Computed values

r²SCAN predicts that the (110) surface plane of Sc5IrZn4 (P4/mmm, tetragonal) (slab thickness = 9.3 Å) has an average nearest-neighbor distance of 2.781 Å, a vertical distance between the film's topmost and bottommost nuclei of 7.138 Å and a closest atom–atom distance of 2.626 Å.
r²SCAN gives the (001) surface plane of HgPb2Br4 (C2/m, monoclinic) (slab thickness = 21.7 Å) an average nearest-neighbor distance of 3.023 Å, a vertical distance between the film's topmost and bottommost nuclei of 22.59 Å and a closest atom–atom distance of 2.930 Å.
r²SCAN gives the (110) surface plane of CoPtCu (P4mm, tetragonal) (slab thickness = 3.8 Å) an average nearest-neighbor distance of 2.434 Å, a vertical distance between the film's topmost and bottommost nuclei of 2.025 Å and a closest atom–atom distance of 2.291 Å.
GGA-PBEsol gives the (11-20) surface of InSn3 (P-6m2) (4.9 Å film) an average nearest-neighbor distance of 3.085 Å, a vertical distance between the film's topmost and bottommost nuclei of 3.145 Å and a closest atom–atom distance of 2.998 Å.
r²SCAN predicts that the (100) surface plane of LaCo2Ga5 (Immm, orthorhombic) (slab thickness = 4.0 Å) has an average nearest-neighbor distance of 2.417 Å, a vertical distance between the film's topmost and bottommost nuclei of 2.128 Å and a closest atom–atom distance of 2.336 Å.
GGA-PBEsol predicts that a (101) thin film of Pd2AgCu3 (slab thickness ca. 8 Å, Miller indices {310} in the underlying cubic lattice, Ni substitution at the outermost Cu positions) has an average nearest-neighbor distance of 2.526 Å, a geometric thickness (center to center of the outermost atoms) of 7.274 Å and a distance from a substituted site to the nearest host atom in the film of 2.438 Å.
r²SCAN gives the (010) surface plane of FeSbSe (P2_1/c, monoclinic) (slab thickness = 6.0 Å) an average nearest-neighbor distance of 2.366 Å, a vertical distance between the film's topmost and bottommost nuclei of 4.849 Å and a closest atom–atom distance of 2.270 Å.
r²SCAN gives the (11-20) surface plane of ScIn2AlN4 (R3m, rhombohedral) (slab thickness = 6.3 Å) an average nearest-neighbor distance of 2.050 Å, a vertical distance between the film's topmost and bottommost nuclei of 4.953 Å and a closest atom–atom distance of 1.849 Å.
r²SCAN predicts that the (101) surface plane of SrCo2N2 (I4/mcm, tetragonal) (slab thickness = 12.1 Å) has an average nearest-neighbor distance of 1.953 Å, a vertical distance between the film's topmost and bottommost nuclei of 10.51 Å and a closest atom–atom distance of 1.671 Å.
r²SCAN predicts that the (001) surface plane of RbInPo (Cmcm, orthorhombic) (slab thickness = 13.8 Å) has an average nearest-neighbor distance of 3.291 Å, a vertical distance between the film's topmost and bottommost nuclei of 11.48 Å and a closest atom–atom distance of 3.039 Å.
r²SCAN gives the (100) surface of TiIrO4 (Pmn21) (9.2 Å film) an average nearest-neighbor distance of 1.859 Å, a vertical distance between the film's topmost and bottommost nuclei of 7.830 Å and a closest atom–atom distance of 1.795 Å.
r²SCAN gives the (11-20) surface plane of MgPt2Zn2Ga2 (R-3m, rhombohedral) (slab thickness = 6.5 Å) an average nearest-neighbor distance of 2.551 Å, a vertical distance between the film's topmost and bottommost nuclei of 5.051 Å and a closest atom–atom distance of 2.443 Å.